Computed values

[LAK] ordered Sn₀.₁Ge₀.₃Si₀.₆ (I-4m2): harmonic average of the effective mass of holes over crystal directions = 0.188 m0
[GGA-PBEsol] SnPtO4 (I41md): harmonic average of the effective mass of holes over crystal directions = 2.017 m0
[LDA] BeCd3ZnTe5 (R3m): harmonic average of the effective mass of holes over crystal directions = 0.184 m0
[PBEsol+D3(BJ)] As₄Ga₄MgSe (R3m): harmonic average of the effective mass of holes over crystal directions = 0.116 m0
[MGGAC] Sn4HfS4Se6 (P3m1): harmonic average of the effective mass of holes over crystal directions = 0.796 m0
[GGA-PBEsol] Cs2Mg2CuAgSe4 (C2/m) (remark: doubtful): harmonic average of the effective mass of holes over crystal directions = 0.754 m0
[GGA-PBEsol] BaMgO2 (P4/nmm) (remark: doubtful): harmonic average of the effective mass of holes over crystal directions = 1.458 m0
[r²SCAN] Mg₄PbS₂Se₂Te (Cm): harmonic average of the effective mass of holes over crystal directions = 0.546 m0, max. Γ phonon freq. (computed cell) = 318.8 1/cm, ΔE_mix vs. C2/m PbMg₄S₃Se₂ and C2/m PbMg₄Te₃Se₂ = 2.829 meV/atom
[r²SCAN] RbAgSe (P4/nmm) (remark: doubtful): harmonic average of the effective mass of holes over crystal directions = 0.818 m0
[GGA-PBEsol] Be₂Hg₂S₅Zn (I-4m2): harmonic average of the effective mass of holes over crystal directions = 0.316 m0
[r2SCAN+rVV10] BaBi₂OSr₃ (Immm): harmonic average of the effective mass of holes over crystal directions = 0.246 m0
[GGA-PBEsol] In2GaAl2As5 (I-4m2): harmonic average of the effective mass of holes over crystal directions = 0.094 m0, isotropic shear modulus μ (Hill approximation) = 33.92 GPa, Young's modulus E in the Hill approximation = 86.58 GPa, C11 = 116.9 GPa, C12 = 27.52 GPa
[GGA-PBEsol] YGaO2S (P4mm): harmonic average of the effective mass of holes over crystal directions = 0.702 m0, isotropic shear modulus μ (Hill approximation) = 56.37 GPa, Young's modulus E in the Hill approximation = 145.3 GPa, C11 = 205.7 GPa, C12 = 108.7 GPa
[HSE06+D3(BJ)] Br₄Ca₂CdI₂ (C2/m): harmonic average of the effective mass of holes over crystal directions = 0.887 m0, isotropic shear modulus μ (Hill approximation) = 9.61 GPa, Young's modulus E in the Hill approximation = 24.56 GPa, max. Γ phonon freq. (computed cell) = 238.8 1/cm, ΔE_mix vs. C2/m Ca₂CdI₆ and C2/m Ca₂CdBr₆ = 6.945 meV/atom, νH = 0.277
[LDA] sodium indate (R-3m) (remark: doubtful): harmonic average of the effective mass of holes over crystal directions = 1.322 m0
[LDA] Ga₂MgN₄Pb (I-42m): harmonic average of the effective mass of holes over crystal directions = 0.262 m0
[r²SCAN] BaCs₂F₆Sr (Fm-3m) (remark: doubtful): harmonic average of the effective mass of holes over crystal directions = 1.482 m0
[GGA-PBEsol] Al₃As₂InSb₂ (Cm): harmonic average of the effective mass of holes over crystal directions = 0.173 m0, isotropic shear modulus μ (Hill approximation) = 29.10 GPa, Young's modulus E in the Hill approximation = 74.71 GPa, νH = 0.284, estimated Vickers hardness (empirical correlation) = 4.394 GPa, isotropic aggregate VP = 4.621 km/s
[r2SCAN-L] O₄PbPt (I4₁md) (remark: doubtful): harmonic average of the effective mass of holes over crystal directions = 2.504 m0
[r²SCAN] BaGaInS4 (P4/nbm): harmonic average of the effective mass of holes over crystal directions = 1.172 m0
[GGA-PBEsol] Ag₂BeSe₄Sn (I-4): harmonic average of the effective mass of holes over crystal directions = 0.183 m0, isotropic shear modulus μ (Hill approximation) = 18.70 GPa, Young's modulus E in the Hill approximation = 50.80 GPa, C11 = 78.66 GPa, C12 = 53.58 GPa
[GGA-PBEsol] CsRbSeTe (P3m1) (remark: doubtful): harmonic average of the effective mass of holes over crystal directions = 1.509 m0
[LDA] ordered In₀.₂₅Al₀.₇₅Sb (P-4m2): harmonic average of the effective mass of holes over crystal directions = 0.146 m0
[GGA-PBEsol] Ba₄SSe₇Si₂ (Pm): harmonic average of the effective mass of holes over crystal directions = 0.455 m0, isotropic shear modulus μ (Hill approximation) = 15.42 GPa, Young's modulus E in the Hill approximation = 39.57 GPa, max. Γ phonon freq. (computed cell) = 499.6 1/cm, ΔE_mix vs. P21/m Ba₂SiSe₄ and P21/m Ba₂SiS₄ = 3.885 meV/atom, νH = 0.283
[GGA-PBEsol] GdSiO (C2/m): harmonic average of the effective mass of holes over crystal directions = 0.945 m0, isotropic shear modulus μ (Hill approximation) = 65.65 GPa, Young's modulus E in the Hill approximation = 163.6 GPa, highest spin magnetic moment among all atomic sites = 6.800 Bohr magnetons, νH = 0.246, isotropic aggregate VP = 5.506 km/s
[r²SCAN] KBiIn2I5Cl (P1): harmonic average of the effective mass of holes over crystal directions = 2.248 m0
[GGA-PBEsol] Cs₂F₅OSb (I4mm) (remark: doubtful): harmonic average of the effective mass of holes over crystal directions = 3.223 m0
[GGA-PBEsol] SrPdO3 (P6322): harmonic average of the effective mass of holes over crystal directions = 2.450 m0, isotropic shear modulus μ (Hill approximation) = 41.89 GPa, Young's modulus E in the Hill approximation = 110.0 GPa, C11 = 125.5 GPa, C12 = 70.41 GPa
[GGA-PBEsol] Cu₄K₂LiNaSe₄ (C2/m) (remark: doubtful: the gap is so narrow that the bands may be inverted): harmonic average of the effective mass of holes over crystal directions = 0.097 m0
[GGA-PBEsol] Al₅As₃PSb (R3m): harmonic average of the effective mass of holes over crystal directions = 0.275 m0, isotropic shear modulus μ (Hill approximation) = 37.69 GPa, Young's modulus E in the Hill approximation = 95.77 GPa, C11 = 126.6 GPa, C12 = 43.85 GPa
[r2SCAN+D3(BJ)] ClHTeZr (R3m): harmonic average of the effective mass of holes over crystal directions = 0.799 m0
[LDA (VWN)] RbScSe2 (R-3m): harmonic average of the effective mass of holes over crystal directions = 0.368 m0